Simulation summary

| formula | space group | theory | remark | computed E_g [eV] |
|---|---|---|---|---|
| TmPS | Pnma, no. 62 | DFT-r2SCAN | 4f levels left out | 0.22 |
| MnNbF6 | Fm-3m | DFT-HSE06 | - | 2.26 |
| RhCdIO₆ | P3̄1c, no. 163 | DFT-HSE06 | - | 2.35 |
| Ag₂PO₄ | I4/mmm, no. 139 | DFT-HSE06 | - | 0.00 |
| TlCuTiTe₃ (thallium copper titanium telluride) | P2₁/m, no. 11 | DFT-HSE06 | - | 0.46 |
| C₉H₁₈N₄O₅ | P2₁, no. 4 | DFT-HSE06 | - | 5.03 |
| KTlOsF₆ (potassium thallium osmium fluoride) | C2, no. 5 | DFT-HSE06 | - | 2.25 |
| VCaOS₂ | C2/m, no. 12 | DFT-HSE06 | - | 0.00 |
| Ba2B2O5 | P21/c | DFT-HSE06 | - | 5.51 |
| nickel tellurite | Pnma, no. 62 | DFT-HSE06 | - | 3.81 |
| Cs3Na3MnCl8 | R-3m | DFT-HSE06 | - | 4.92 |
| K₃TlIn₂Br₆ (potassium thallium indium bromide) | C2/m, no. 12 | DFT-HSE06 | - | 3.51 |
| BaCuCrF₇ (barium copper chromium fluoride) | C2, no. 5 | DFT-HSE06 | - | 4.34 |
| CrTh3N6 | Cmc21 | DFT-HSE06 | - | 2.57 |
| K₃EuP₂O₈ | P2₁/m, no. 11 | DFT-HSE06 | - | 2.83 |
| ScGa2AlO6 | C2/c | DFT-HSE06 | - | 5.00 |